First-principles data

(100) PtZnAl4 surface (space group I422), 6.1 Å film | DFT-LDA | nearest-neighbor distance averaged over all atoms 2.506 Å | height difference between the highest and lowest nuclei in the film 4.832 Å | minimum distance between any two atoms 2.493 Å
Cd2Sn3O8 (space group C2/m) | GGA-PBE | formation enthalpy -1.46 eV per atom